RhPtGe (space group F-43m, #216), Ni_Rh defect, 1 in 8
functional: hybrid DFT (HSE06)
density of electronic states g(E) within roughly 0.4 eV on either side of the Fermi level: 0.260 states/eV per atom

Sc2MnRh3 (space group Cmmm, #65), (100) facet, 8.7 Å film
functional: hybrid DFT (HSE06)
work function Φ: 4.00 eV

Sn2Bi3InSe8 (space group C2/m, #12)
functional: DFT (PBEsol)
G_VRH: 19.18 GPa
aggregate Young's modulus Y (VRH): 48.95 GPa
ν (Hill average): 0.276

HfTiB4 (space group I-4m2, #119), (100) facet, 4.8 Å film
functional: DFT-LDA
remark: doubtful: it includes the strain energy of another functional's geometry
surface energy γ: 4.17 J/m²

Sr2Ti3O8 (space group C2/m), In substituting for Ti (site 2 of 2), 1 in 6
functional: hybrid DFT (HSE06)
remark: doubtful: it includes the strain energy of another functional's geometry
energy of substitution: 7.50 eV

ilmenite-type CaSnO3, (10-11) facet, 13.6 Å film
functional: DFT (PBEsol)
surface energy γ: 1.36 J/m²

Cu3AsTe4 (space group Pmn21, #31), (010) facet, 14.3 Å film
functional: DFT (r2SCAN)
density of electronic states g(E) within roughly 0.2 eV on either side of the Fermi level: 0.506 states/eV per atom

Ti2Sn (space group Cmcm, #63), (001) facet, 11.1 Å film
functional: BEEF-vdW
remark: doubtful: it includes the strain energy of another functional's geometry
surface energy γ: 1.61 J/m²

ScInGaAl2N5 (space group C2221, #20)
functional: AM05
remark: doubtful: it includes the strain energy of another functional's geometry
ΔH_f: -1.05 eV atom⁻¹

Mg2Y3Au3In (space group Cm), Hg substituting for Au (next to 2 In, 4 Mg and 3 Y), 1 in 9
functional: hybrid DFT (HSE06)
density of electronic states g(E) within roughly 0.4 eV on either side of the Fermi level: 0.517 states/eV per atom

CaCu3S3 (space group R-3, #148), Sc_Ca defect, 1 in 8
functional: DFT (PBEsol)
energy of substitution: -0.44 eV

Hf5Sb3 (space group Fmmm, #69), neutral V_Hf defect (11-fold site), 32-atom cell
functional: v2-sregTM
density of electronic states g(E) within roughly 0.4 eV on either side of the Fermi level: 0.552 states/eV per atom

Zr3B4 (space group Immm), (100) surface, 8.0 Å film
functional: DFT (PBEsol)
density of electronic states g(E) within roughly 0.2 eV on either side of the Fermi level: 0.487 states/eV per atom

delafossite PtCoO2, Mg_Pt defect, 1 in 7
functional: DFT (r2SCAN)
a-axis length: 2.824 angstrom
c-axis length: 17.82 angstrom
average bond length at the dopant site (2 nearest neighbors): 2.011 angstrom
volumetric strain based on volume per atom: 0.313 %

Mg6NiO8 (space group Fm-3m, #225), neutral Mg_i defect, 30-atom cell
functional: DFT (PBEsol)
total spin magnetic moment of the cell: 2 μB
maximum site-projected spin moment: 0.790 μB

Ta4Ga2N (space group Pbam, #55), neutral V_Ga defect, 28-atom cell
functional: DFT (r2SCAN)
mean outward NN displacement Δr around the defect: -0.021 angstrom
maximum change in position of a host atom: 0.088 angstrom

Zr4GaAl (space group P4/mcc), Pb substituting for Ga, 1 in 4
functional: SCAN+rVV10
remark: doubtful: it includes the strain energy of another functional's geometry
energy of substitution: 0.51 eV

Mg2LaCo9 (space group C2/m, #12), neutral La_Mg defect, 36-atom cell, from the pure elements
functional: PET-OMat-S (machine-learned potential)
ΔE_f: 0.11 eV

Cs2Cd2SnTe4 (space group C2/m, #12)
functional: SevenNet-l3i5 (machine-learned potential)
ΔH_f: -0.68 eV atom⁻¹

Sc4ZnC2Bi (space group P-6m2), W substituting for Sc (site 2 of 2), 1 in 16
functional: r2SCAN+SOC
density of electronic states g(E) within roughly 0.4 eV on either side of the Fermi level: 0.526 states/eV per atom

chalcopyrite CuAlTe2, Pb_Al defect, 1 in 8
functional: hybrid DFT (HSE06)
remark: doubtful: it includes the strain energy of another functional's geometry
energy of substitution: 1.70 eV

PtAg2Cu3 (space group Pmmm, #47)
functional: DFT (r2SCAN)
density of electronic states g(E) within roughly 0.4 eV on either side of the Fermi level: 0.327 states/eV per atom

FeBi2SnO6 (space group P21/c, #14), (010) facet, 9.0 Å film
functional: hybrid DFT (HSE06)
avg. NN distance r_NN: 2.041 angstrom
geometric slab thickness excluding atomic radii: 8.080 angstrom
separation of the closest pair of atoms: 1.943 angstrom

PbCd3S3Se (space group Cm, #8), neutral V_Pb defect (next to 2 S and 2 Se), 32-atom cell, from the pure elements
functional: DFT-LDA
remark: doubtful: it includes the strain energy of another functional's geometry
ΔE_f: 1.98 eV